InSBr (indium thiobromide) (space group C2/m) was studied in HSE06+D3, where its mean atomic volume equals 29.7 Å^3/atom.

Within GGA-PBEsol, In5GaN6 (space group P31m) is found to have a calculated VBM–CBM gap of 0.00 eV.

LaCu2BiO2Se2 (space group P4mm) was studied in r²SCAN, where its calculated VBM–CBM gap equals 0.44 eV.

Within r²SCAN, NbVC (space group I-42d) is found to have an enthalpy of formation of -0.49 eV/atom.

Within r²SCAN, Sc2Pd2Zn (space group C2/m) is found to have a calculated VBM–CBM gap of 0.00 eV.

Within HISS, YPdP (space group P6_3/mmc) ((0001) biaxial strain, ε_∥ = +3%, ε_⊥ = 0) is found to have an E(ε) − E(0) of 36.01 meV/atom and a ⟨σ_∥⟩ (tension positive) of 9.561 GPa.

Al4N3P (space group Cm) ([010], [100] shear strain component = +1.5%) was studied in revTPSS, where its calculated min. direct gap equals 0.410 eV.

HfAu4Al (space group Cmmm) was studied in r²SCAN, where its N(E) within ~0.2 eV of E_F equals 0.143 states/eV per atom, its Drude plasma energy ħω_p averaged over directions equals 4.274 eV and its direction-averaged ρλ equals 27.88 10⁻¹⁶ Ω m².

Within r²SCAN, NiV2O6 (nickel(II) metavanadate) (space group C2/m) (remark: doubtful: it relaxed to a cell whose proportions differ from the given one's by over 8%) is found to have a lowest zone-center optical phonon frequency (negative if imaginary) of 85.93 cm⁻¹.

Within LDA, WMnMoAl (space group F-43m) (using the WMnFeAl cell parameters) is found to have a N(E) within ~0.2 eV of E_F of 0.964 states/eV per atom, a Fermi velocity averaged over the Fermi surface of 3.398 10⁵ m/s and a maximum atom-resolved spin moment of 0.000 μB.

Ba2Co2OSe2F2 (space group I4/mmm) was studied in r2SCAN+SOC, where its N(E) within ~0.2 eV of E_F equals 0.217 states/eV per atom, its maximum atom-resolved spin moment equals 2.542 μB and its maximum absolute site-resolved orbital moment m_orb equals 0.070 μB.

cotunnite-type zirconium oxide was studied in r²SCAN, where its lowest zone-center optical phonon frequency (negative if imaginary) equals 112.3 cm⁻¹, its ⟨ε_∞⟩ equals 5.763 and its orientationally averaged refractive index in the long-wavelength limit equals 2.401. When ZrO2 (phase not stated) is measured, the electronic permittivity is 4.8 (refractive index squared) and the refractive index is 2.173.

Within PET-MAD-S 1.6 (machine-learned potential), Pb2CdS3 (space group Cmcm) (remark: without LO-TO splitting) is found to have a highest-frequency Γ mode without LO–TO splitting of 262 cm⁻¹.

Within HSE06, 2H-carborundum (space group P6_3mc) ([11-20], [1-100] shear strain component = +1.2%) is found to have a calculated VBM–CBM gap of 3.19 eV. In the lab, unstrained SiC (2H, P63mc) shows a band gap of 3.2 eV.

Within HSE06+D3(BJ), LaMnAs (space group P4/nmm) (remark: doubtful) is found to have an elastic modulus C44 of 44.14 GPa, a ν (Hill average) of 0.234, a polycrystalline P-wave velocity of 4.594 km/s, a transverse sound velocity v_t of the polycrystalline aggregate of 2.707 km/s and a Debye temperature Θ_D from the average sound velocity of 320.9 K.

Within r2SCAN+rVV10, Zn2Pb2AsP2Sb (space group C2) is found to have a N(E) within ~0.2 eV of E_F of 0.041 states/eV per atom.

Within sX-LDA, VClBr3 (space group Pmn2_1) (1 GPa) is found to have a magnetization M of 0.20 μB per atom.

ZnLaSn (space group I4/mmm) was studied in SevenNet-0 (machine-learned potential) (remark: without LO-TO splitting), where its highest-frequency Γ mode without LO–TO splitting equals 127 cm⁻¹.

LaBiO2Se (space group I4mm) was studied in SCAN+rVV10, where its hole eff. mass (directional harmonic avg.) equals 1.123 m_0.

In4AlGaP4Sb2 (space group P1) was studied in HSE06, where its calculated min. direct gap equals 0.880 eV.

Within r²SCAN, GeSn10C (space group P3m1) is found to have an enthalpy of formation of 0.33 eV/atom.

Within r2SCAN+D3(BJ), tetragonal GeS2 (space group I-42d) is found to have an enthalpy of formation of -0.47 eV/atom. Measurements on GeS2 (phase not stated) find a formation enthalpy of -125.4 kJ/mol, or -0.4332 eV/atom (298 K).

Within AM05, HfTi4Mn (space group P-1) is found to have a N(E) within ~0.4 eV of E_F of 1.000 states/eV per atom.

Within LDA, LuSbO4 (space group Cmmm) is found to have a transverse sound velocity v_t of the polycrystalline aggregate of 3.325 km/s and a Debye temperature Θ_D from the average sound velocity of 477.5 K.

Within GFN1-xTB (tight binding), BeTe (space group P42/mnm) is found to have an energy relative to zinc blende of 102.1 meV/atom.

SnSi3 (space group P-4m2) (0.5 GPa) was studied in GFN1-xTB (tight binding), where its mean atomic volume equals 23.9 Å^3/atom.

Pd2B (space group C2/m) (on the lattice of Ni2B) was studied in SevenNet-0 (machine-learned potential) (remark: without LO-TO splitting), where its highest-frequency Γ mode without LO–TO splitting equals 1128 cm⁻¹.

Within MS-B86bl, Sc2WN4 (space group Fddd) is found to have a mean atomic volume of 13.3 Å^3/atom.

CdHgZn4Te6 (space group P3m1) was studied in Stillinger-Weber (force field), where its elastic modulus C44 equals 16.00 GPa, its ν (Hill average) equals 0.327, its polycrystalline P-wave velocity equals 3.496 km/s, its transverse sound velocity v_t of the polycrystalline aggregate equals 1.774 km/s and its Debye temperature Θ_D from the average sound velocity equals 190.3 K.

Within PET-OMAD-S (machine-learned potential), MgCu2In (space group Fm-3m) is found to have a compression modulus of 88 GPa.

Within GGA-PBEsol, KNaAg2C4N4 (space group P2/m) (remark: doubtful) is found to have a conduction-band effective mass of 0.69 m_0.

Within GGA-PBEsol, BeGePAs (space group I2_12_12_1) is found to have a mean atomic volume of 18.4 Å^3/atom.